Calculated properties

orthorhombic Mn2CuAl3 (Cmmm, #65) by DFT-r2SCAN → mean Bader basin volume V_Bader of Mn 15.5 Å^3, mean Bader basin volume V_Bader of Cu 16.8 Å^3, mean Bader basin volume V_Bader of Al 11.1 Å^3
CoNi2Ga6 (P-3m1) by DFT-r2SCAN → mean Bader basin volume V_Bader of Co 14.2 Å^3, mean Bader basin volume V_Bader of Ni 14.4 Å^3, mean Bader basin volume V_Bader of Ga 15.0 Å^3
Ac3WO6Cl3 (P63/m) by DFT-r2SCAN → mean Bader basin volume V_Bader of Ac 20.7 Å^3, mean Bader basin volume V_Bader of W 9.2 Å^3, mean Bader basin volume V_Bader of O 12.7 Å^3, mean Bader basin volume V_Bader of Cl 26.4 Å^3
tetragonal Y9Mg5Rh4 (P4/mmm, #123) by DFT-r2SCAN → mean Bader basin volume V_Bader of Y 19.4 Å^3, mean Bader basin volume V_Bader of Mg 25.8 Å^3, mean Bader basin volume V_Bader of Rh 35.3 Å^3
tetragonal Ta3Co5B2 (P4/mbm, #127) by DFT-r2SCAN → mean Bader basin volume V_Bader of Ta 13.3 Å^3, mean Bader basin volume V_Bader of Co 11.7 Å^3, mean Bader basin volume V_Bader of B 8.3 Å^3
monoclinic Ag3OsI2F6 (C2/m, #12) by DFT-r2SCAN → mean Bader basin volume V_Bader of Ag 23.2 Å^3, mean Bader basin volume V_Bader of Os 10.6 Å^3, mean Bader basin volume V_Bader of I 39.0 Å^3, mean Bader basin volume V_Bader of F 15.0 Å^3
orthorhombic La2AuGaTe5 (Cmc21, #36) by r2SCAN+rVV10 → mean Bader basin volume V_Bader of La 23.3 Å^3, mean Bader basin volume V_Bader of Au 25.6 Å^3, mean Bader basin volume V_Bader of Ga 17.1 Å^3, mean Bader basin volume V_Bader of Te 37.8 Å^3
monoclinic Ca2Ir2Ga (C2/c, #15) by DFT-r2SCAN → mean Bader basin volume V_Bader of Ca 13.8 Å^3, mean Bader basin volume V_Bader of Ir 29.1 Å^3, mean Bader basin volume V_Bader of Ga 18.2 Å^3
rhombohedral Sc8CP3Te4 (R-3m, #166) by DFT-r2SCAN → mean Bader basin volume V_Bader of Sc 11.2 Å^3, mean Bader basin volume V_Bader of C 21.4 Å^3, mean Bader basin volume V_Bader of P 28.3 Å^3, mean Bader basin volume V_Bader of Te 35.2 Å^3
NaTlZnCl4 (P21/m) by r2SCAN+rVV10 → mean Bader basin volume V_Bader of Na 9.8 Å^3, mean Bader basin volume V_Bader of Tl 31.1 Å^3, mean Bader basin volume V_Bader of Zn 11.8 Å^3, mean Bader basin volume V_Bader of Cl 32.0 Å^3
Sr2Ir4Sn3Ge (P-4m2) by DFT-r2SCAN → mean Bader basin volume V_Bader of Sr 18.2 Å^3, mean Bader basin volume V_Bader of Ir 25.6 Å^3, mean Bader basin volume V_Bader of Sn 19.6 Å^3, mean Bader basin volume V_Bader of Ge 17.4 Å^3
Rb3SeF7 (P4/mbm) by DFT-r2SCAN → mean Bader basin volume V_Bader of Rb 26.0 Å^3, mean Bader basin volume V_Bader of Se 9.4 Å^3, mean Bader basin volume V_Bader of F 16.1 Å^3